DFT results

GdCu2Ge2 (I4/mmm), (100) surface, 6.0 Å film by HSE03 (remark: doubtful: it includes the strain energy of another functional's geometry) → specific surface energy 1.49 J m⁻²
Ca₅Ag₄Zn (P4/mmm, #123), (110) face, thickness t = 5.2 Å by r²SCAN → specific surface energy 0.65 J m⁻²
β-tungsten, (311) face, thickness t = 3.6 Å by r²SCAN → specific surface energy 3.58 J m⁻² [expt.: W (Im-3m): mean surface energy = 2.9 J/m²]
Pd₄Cu₅ (I4/mmm, #139), (100) face, thickness t = 8.0 Å by r²SCAN+D3(BJ) → specific surface energy 2.29 J m⁻²
RhSn2 (I4/mcm), (101) surface, 8.5 Å film by HSE (remark: doubtful: it includes the strain energy of another functional's geometry) → specific surface energy 0.89 J m⁻²
GdP (Fm-3m), (001) surface, 11.3 Å film by HSE (remark: doubtful: it includes the strain energy of another functional's geometry) → specific surface energy 0.72 J m⁻²
Nb₅Cu (P4/mmm, #123), (110) face, thickness t = 7.0 Å by GAM (remark: doubtful: it includes the strain energy of another functional's geometry) → specific surface energy 2.58 J m⁻²
Cu2NiO3 (Pmmn), (010) surface, 18.7 Å film by GGA-PBEsol (remark: not the ground state) → specific surface energy 1.03 J m⁻²
L12 MgPt₃, (111) face, thickness t = 11.3 Å by GGA-PBEsol → specific surface energy 1.74 J m⁻²
PtAs (P6₃/mmc, #194), (101̄0) face, thickness t = 13.4 Å by HISS (remark: doubtful: it includes the strain energy of another functional's geometry) → specific surface energy 0.61 J m⁻²
Ti2Rh4Ni2B (I4/mmm), (101) surface, 4.4 Å film by HSE (remark: doubtful: it includes the strain energy of another functional's geometry) → specific surface energy 2.31 J m⁻²
Pd₂Ni (I4/mmm, #139), (001) face, thickness t = 5.4 Å by WC (remark: doubtful: it includes the strain energy of another functional's geometry) → specific surface energy 1.77 J m⁻²
ZnTe (P42/mnm), (100) surface, 7.4 Å film by r²SCAN+SOC (remark: doubtful: it includes the strain energy of another functional's geometry) → specific surface energy 0.13 J m⁻² [expt.: ZnTe (F-43m): surface energy = 0.56 J/m² ((110) face, fracture energy, fracture experiments)]
Pt₂NiGe₄ (R3̄m, #166), (112̄0) face, thickness t = 3.9 Å by GGA-PBEsol (remark: doubtful: the cells may differ in a second way, such as a distortion that only some of them made, so their differences needn't come from the stated change) → specific surface energy 1.08 J m⁻²
V₄WIr₅ (P4/mmm, #123), (110) face, thickness t = 3.9 Å by PET-OMat-S (machine-learned potential) → specific surface energy 2.93 J m⁻²
D022 VPd₃, (100) face, thickness t = 7.6 Å by GGA-PBEsol (remark: not the ground state) → specific surface energy 2.22 J m⁻²
Hf₆CuAs₂ (P6̄2m, #189), (101̄0) face, thickness t = 6.3 Å by HSE (remark: doubtful: it includes the strain energy of another functional's geometry) → specific surface energy 1.90 J m⁻²
Mg₂CdZn₂Se₅ (R3m, #160), (112̄0) face, thickness t = 8.2 Å by HSE → specific surface energy 0.37 J m⁻²
Sc₅NiAg₄ (P4/mmm, #123), (110) face, thickness t = 4.6 Å by PET-OMat-S (machine-learned potential) → specific surface energy 1.00 J m⁻²
CuSnSb (P3m1), (11-20) surface, 6.1 Å film by DFT-LDA (remark: doubtful: it includes the strain energy of another functional's geometry) → specific surface energy 0.70 J m⁻²
CuSn₂ (Fm3̄m, #225), (311) face, thickness t = 9.6 Å by PET-OMAD-S (machine-learned potential) → specific surface energy 0.68 J m⁻²
NbPd2 (Immm), (010) surface, 7.8 Å film by BLYP (remark: doubtful: it includes the strain energy of another functional's geometry) → specific surface energy 1.74 J m⁻²
lead diselenide (PbSe₂) (I4/mcm, #140), (100) face, thickness t = 12.8 Å by GGA-PBEsol → specific surface energy 0.39 J m⁻²
CuBiSF₂ (Cmcm, #63), (110) face, thickness t = 3.7 Å by PET-OMAD-S (machine-learned potential) → specific surface energy 0.20 J m⁻²